First-principles data

According to r2SCAN on HSE06 geometries, Fe_Mg in rock-salt MgO (charge +2, spin 2, about D4h symmetry, nucleus: Mg with 6 O at 2.06 to 2.16 Å, 4.25 Å from the atom with the most spin, mean of 2 alike) has a ²⁵Mg NQCC of 2.07 MHz and a spin density integrated over the atom's Voronoi cell of 0.007 electrons.